Simulation summary

* Mg3RhPd2Ga3 in P-62m, Li substituting for Mg, 1 in 9: GGA-PBEsol average DOS within approximately ±0.4 eV of the Fermi level 0.423 states/eV per atom
* AgZn2Ga in R3m, (11-20) surface, 4.4 Å film: PET-MAD-S 1.6 (machine-learned potential) surface energy 0.8 J/m2
* MgAuZn2 in I4/mmm: GGA-PBEsol volume per atom 15 Å³/atom
* TiWN2 in P3m1, neutral nitrogen monovacancy (next to 4 Ti), 32-atom supercell: HSE06 hybrid DFT average DOS within approximately ±0.4 eV of the Fermi level 0.422 states/eV per atom
* Sc3Co2In4 in P-6, cobalt-site manganese (6-fold site), 1/6 substitution: GGA-PBEsol average DOS within approximately ±0.4 eV of the Fermi level 0.622 states/eV per atom, spin polarization near the Fermi level -17.06 %, cell spin magnetic moment 3.548 Bohr magnetons, largest on-site spin moment 3.154 Bohr magnetons
* LaZrTe3 in C2/m, (100) surface, 12.6 Å film: r2SCAN meta-GGA work function 3.8 eV
* Fe2PtNi in I-4m2, (100) surface, 3.7 Å film: r2SCAN meta-GGA (remark: doubtful: it includes the strain energy of another functional's geometry) surface energy 2.2 J/m2
* (11-20)-oriented GaB3N3P surface in P3m1, 5.8 Å thick film: GGA-PBEsol surface energy -0.5 J/m2
* LaTaO4 in I41/a, (001) surface, 5.7 Å film: HSE06 hybrid DFT computed band gap 6.0 eV
* Zr2Co12Si7 in P-6, silicon-site gallium (site 1 of 3), 1/14 substitution: r2SCAN meta-GGA (remark: doubtful: the cells may be in different spin or electronic states, so their differences needn't come from the stated change) a-axis lattice constant 8.967 angstrom, lattice parameter c 3.607 angstrom, mean dopant-site bond length (CN = 3) 2.258 angstrom, relative change in volume per atom 1.389 %
* Ba2Pt5Au5 in Pmmm, gold-site mercury (next to 2 Au and 4 Pt), 10% Hg doping: TM average DOS within approximately ±0.4 eV of the Fermi level 0.441 states/eV per atom
* LiBa3Nb2O9 in P-3m1, neutral antisite lithium on the barium sublattice (site 1 of 2), 45-atom supercell: HSE06 hybrid DFT average DOS within approximately ±0.4 eV of the Fermi level 0.505 states/eV per atom
* (111)-oriented L12 TaRh3 surface, 4.4 Å thick film: r2SCAN meta-GGA work function 4.9 eV
* Pt3Al in Pm-3m, aluminum-site palladium, 25% Pd doping: WC+SOC average DOS within approximately ±0.4 eV of the Fermi level 0.831 states/eV per atom
* Mo3B4 in Immm: GGA-PBEsol volume per atom 9 Å³/atom
* (010)-oriented Sr2CoReO6 surface in P2_1/c, 5.5 Å thick film: HSE06 hybrid DFT (remark: not the ground state) computed band gap 2.1 eV
* SrCaGe in P4/nmm: GGA-PBEsol computed band gap 0.3 eV
* TiV5Sb2 in P-4m2, Bi substituting for Sb, 1 in 8: GGA-PBEsol average DOS within approximately ±0.4 eV of the Fermi level 1.105 states/eV per atom
* HfZr4TiN6 in P3m1, nitrogen-site oxygen (site 1 of 6), 1/18 substitution: GGA-PBEsol substitutional energy -1.5 eV
* (110)-oriented Au5In surface in P2/m, 11.4 Å thick film: r2SCAN meta-GGA (remark: doubtful: the cells may differ in a second way, such as a distortion that only some of them made, so their differences needn't come from the stated change) mean NN distance 2.806 angstrom, distance between the top and bottom atomic planes of the slab 9.858 angstrom, minimum nearest-neighbour distance 2.752 angstrom
* LaAt3 in Cmcm, two-dimensional structure, 1 monolayer: DFT-LDA computed direct gap Eg,dir 1.705 eV
* Sc3RhGaAl2Sn2 in Amm2, (010) surface, 12.0 Å film: r2SCAN meta-GGA average DOS within approximately ±0.2 eV of the Fermi level 0.436 states/eV per atom
* KNaPuCl6 in Cm: TASK computed band gap 0.9 eV
* MgZn2S2Se in Imm2, (010) surface, 11.8 Å film: vdW-DF2 E_vac − E_CBM 3.9 eV
* (001)-oriented VW2 surface in I4/mmm, 13.9 Å thick film: r2SCAN meta-GGA computed band gap 0.0 eV
* MgLaIr2Ge2 in P-3m1: GGA-PBEsol min. optical phonon freq. at Γ (imag. as negative) 55.19 cm-1
* (11-20)-oriented V4InC2Sb surface in P-6m2, 6.1 Å thick film: r2SCAN meta-GGA work function 4.1 eV
* Nb9Te17Se in Cm: r2SCAN meta-GGA average DOS within approximately ±0.4 eV of the Fermi level 0.434 states/eV per atom
* Ir8Cu2Al5Ga in Amm2: r2SCAN+SOC (remark: doubtful: it includes the strain energy of another functional's geometry) alloy formation enthalpy from the I4/mmm parent compounds Ir4CuGa3 and Ir4CuAl3 2.753 meV per atom
* (010)-oriented SrCoTeO5 surface in C2/c, 9.4 Å thick film: HISS E_vac − E_CBM 2.8 eV
* ordered Hg0.2Zn0.8S0.4Te0.6 in R3m: DFT-LDA (remark: doubtful: it includes the strain energy of another functional's geometry) formation energy from the elements -0.4 eV/atom
* ZrTi2O6 in C2, neutral Zr-on-Ti antisite, 36-atom cell: DD-r2SCANH computed widest gap in the density of states around EF 7.368 eV, computed gap between the highest occupied and lowest unoccupied levels 7.368 eV